Simulation summary

When Sc4Ga5Si3 (Cm) is calculated with PET-OMAD-S (machine-learned potential) (remark: doubtful: the cell and its end members may not have kept one structure), the energy of mixing from ScSi2 and ScGa2 in the Cmcm structure is 37.79 meV/atom.